formula, symmetry, case, theory, remark, result, measured
BaB6, Pm-3m, -, r²SCAN, -, volumetric mass density 4.320 g/cm^3; mean nearest-neighbor separation 1.954 angstrom; a 4.268 angstrom; average Ba-site bond length (24 nearest neighbors) 3.143 angstrom, "density 4.36 g/cm³ (cubic, 289 K), a = 4.28 Å (CaB6 type, X-ray diffraction)"
InAlPBi, No. 156, -, AM05, -, volume 28.7 Å³/atom, -
Y4Sb3S, No. 25, -, r²SCAN, -, ΔH_f -1.50 eV per atom, -
TiPd7, No. 187, -, r²SCAN, -, volume 14.9 Å³/atom, -
BaNi2Ga5, Immm, -, SevenNet-0 (machine-learned potential), -, compression modulus 60 GPa, -
manganese ditelluride, No. 12, -, BEEF-vdW, -, computed E_gap 0.00 eV, -
Al6SbAs5, R3, -, MACE-MPA-0 (machine-learned potential), -, modulus of rigidity (Hill average) 33.11 GPa; VRH Young's modulus 86.66 GPa; C11 121.4 GPa; C12 57.10 GPa; C13 44.75 GPa; C33 144.7 GPa, -
VWSiC3, No. 156, -, SCAN, -, electronic DOS in a window of about ±0.2 eV centered on the Fermi energy 0.411 states/eV per atom, -
LuSeH, No. 187, -, WC, -, median of the optical transition energies 5.072 eV, -
Ag2Al, No. 59, -1.5% (001) biaxial strain, MS0, -, electronic DOS in a window of about ±0.2 eV centered on the Fermi energy 0.308 states/eV per atom, -
ScGa2AlN4, No. 6, -, GLLB-SC, doubtful, hole conductivity effective mass (directional harmonic mean) 0.694 m0, -
NbGaO2, No. 166, -, MACE-MPA-0 (machine-learned potential), -, volume 13.8 Å³/atom, -
SnPo, No. 216, -, r²SCAN, -, electronic DOS in a window of about ±0.2 eV centered on the Fermi energy 0.274 states/eV per atom; Fermi velocity averaged over the Fermi surface 4.056 10⁵ m/s; C11 22.54 GPa; C12 25.36 GPa; C44 -11.21 GPa, -
Cs3Cl2Br, P-6m2, -0.8% uniaxial strain along [0001], PBEsol, -, mean strain normal to the load axis 0.272 %, -
NbTiCo10, No. 149, under 1.5 GPa pressure, PBEsol, -, volume 11.0 Å³/atom, -
PtB2SiO6, No. 148, -, TPSS, -, electronic DOS in a window of about ±0.2 eV centered on the Fermi energy 0.963 states/eV per atom, -
MnCo2Pt8, No. 12, using the MnCo2Ni8 cell parameters, r²SCAN, -, magnetization M 0.69 Bohr magnetons per atom, -
FePtF6, P-31c, -, HSE06, -, magnetization M 0.50 Bohr magnetons per atom, -
MgTlO6Cl, No. 149, -, r²SCAN, -, C33 193.6 GPa; C44 16.74 GPa; Poisson's ratio (Voigt–Reuss–Hill average) 0.365; polycrystalline longitudinal sound velocity 5.362 km s⁻¹; transverse sound velocity v_t of the polycrystalline aggregate 2.473 km s⁻¹; θ_D^el 374.3 K, -
Zr4Ti4CuAg3, No. 107, -, SevenNet-l3i5 (machine-learned potential), -, volume 18.9 Å³/atom, -
HfNbCSn, No. 164, -, PET-OMAD-S (machine-learned potential), without LO-TO splitting, ω_max(Γ) 613 1/cm, -
Ag2CdSiSe3Te, No. 8, -, WC, doubtful: it includes the strain energy of another functional's geometry, ΔH_f -0.24 eV per atom, -
FrAg3S2, No. 164, -, r²SCAN, -, lowest zone-centre optic mode frequency (negative when imaginary) 41.61 1/cm, -
Mo4Pd4AgAu3, C2, -, PBEsol, -, volumetric mass density 13.67 g/cm^3; mean nearest-neighbor separation 2.717 angstrom; a 9.140 angstrom; b-axis lattice constant 8.236 angstrom; c 4.908 angstrom; conventional unit-cell parameter β 97.25 °, -